[DFT-HSE06] CsNiOs2O8 in P-1: calculated energy gap = 0.0 eV